Computed values

Crystal	Space group	System	Functional	Remark	Result
Gd2Ti1.5Sn0.5O7	Fd-3m	random-alloy phase	r²SCAN	-	mixing energy per atom (ΔE_mix) 3.9 meV atom⁻¹; regular-solution interaction parameter 0.114 eV per shared site; net spin magnetic moment per atom 0.00 μB/atom; density 6.87 g/cm³; deviation from Vegard's law, (V − V_Vegard)/V_Vegard 0.0 %
AlGa3Ti5	P63/mcm	Ti diffusing interstitially, path: the easiest	r2SCAN on a learned potential's paths	-	E_m 0.34 eV
GaAlN2	P3m1	Mg on Ga's site	r2SCAN with HSE06 band edges	further charges may be stable	number of unpaired spins in charge state 0 1; number of unpaired spins in charge state -1 0.00
ordered In0.5Al0.5Sb	R3m	Al_{i}	r2SCAN+rVV10 with HSE06 band edges	further charges may be stable	number of unpaired spins in charge state +2 1; number of unpaired spins in charge state +1 0.00
(100) LaNaNiO6W surface	P21/m	outermost layer 2 O, subsurface O and LaNiW	r2SCAN+U	-	outward relaxation of surface O atoms relative to the slab center -0.05 Å
Sc4SbTe4	C2/m	(31-2) surface, ending in Sc4SbTe4 over Sc4SbTe4	r2SCAN+rVV10	-	directionally averaged tensile surface stress 1.0 N/m
stannite CuInSe4Zn2	-	small hole polaron	r²SCAN	no self-trapped carrier was found	polaron stabilization energy 0.00 eV
BiMg2O6P	Pnma	H_{i}	r2SCAN with HSE06 band edges	-	trap level E_t − E_v (-/+) 3.63 eV; trap depth E_c − E_t (-/+) 1.45 eV
(101) Al3Ru2 surface	I4/mmm	outermost layer half a plane of Al, subsurface Al and Ru	r²SCAN	-	surface energy σ 2.71 J/m^2
(10-2) FMoO4Tb surface	P21/c	outermost layer O, subsurface F and 2 O, from the bulk band edges	r²SCAN	4f levels left out	E_vac − E_VBM 8.11 eV
KMgSb	P4/nmm	-	r2SCAN+rVV10	-	calculated minimum direct band gap 1.74 eV; calculated band gap in the presence of spin-orbit coupling 1.54 eV
MnSiY	P4/nmm	V_{Y}^×, Y-rich	r²SCAN	-	unrelaxed defect formation energy 3.56 eV; change in total magnetic moment 0.0 Bohr magnetons